Calculated properties

SevenNet-l3i5 (machine-learned potential) predicts that a neutral Zr vacancy (site 4 of 4) in Zr7C2N5 in C2/m (42-atom cell, from the pure elements) has a formation energy of 6.56 eV.
HSE12s predicts that the (010) surface of CdSnGe2O6 in C2/c (10.0 Å film) has an electron affinity (EA) of 3.53 eV.
LDA gives ordered Sn0.25Ge0.75SSe in No. 16 a mean atomic volume of 25.4 Å³ per atom.
HSE06 predicts that the (100) surface of Co3Pt3Ni2 in No. 71 (5.4 Å film) has a net magnetization of 1.18 μB/atom.
HISS predicts that the (010) surface of MgZn2O3 in Cc (14.5 Å film) (remark: doubtful: it includes the strain energy of another functional's geometry) has a specific surface energy of 1.28 J/m2.
r²SCAN gives the point defect Cl_O (site 2 of 2) in NaZnSO4F in No. 15 (1 in 16) a calculated HOMO-LUMO energy gap ΔE_HL of 1.192 eV.
PBEsol predicts that a (110) film of Li2CdSb (about 7 Å thick, with Zn for the outermost Cd) has a density of states within about 0.2 eV of the Fermi energy of 0.281 states/eV per atom.
EAM (force field) gives Fe2Co3Ni2 in No. 160 a bulk elastic modulus of 158 GPa.
r2SCAN+D3(BJ) predicts that TaW3S6Se2 in No. 187 has a mean atomic volume of 18.9 Å³ per atom.
HSE06 gives LaHfGe3 in No. 194 (remark: doubtful: it includes the strain energy of another functional's geometry) a formation energy from the elements of -0.75 eV per atom.
HSE06 predicts that the (010) surface of Ga5PAs3Sb in Imm2 (8.1 Å film) has a calculated E_gap of 1.34 eV.
LDA gives Pt substituting for Pd in Y3Pd2Sn3 in P31m (1 in 6) (remark: doubtful: it includes the strain energy of another functional's geometry) a substitutional energy of -0.52 eV.
PET-OMAD-S (machine-learned potential) gives the point defect Se_Bi in RbMgBi in No. 129 (1 in 8) a substitutional energy of -1.30 eV.
HSE12s predicts that the point defect Ag_W in WP2 in No. 36 (8.33% Ag) (remark: doubtful: the average over energy may be far from the value at the Fermi level itself, and can even change the other way) has a density of states within about 0.4 eV of the Fermi energy of 0.139 states/eV per atom.
PBEsol predicts that Li5CuO4 in P-1 has a mean atomic volume of 8.8 Å³ per atom.
rSCAN gives CoSb2-type RhP2 a formation energy from the elements of -0.70 eV per atom.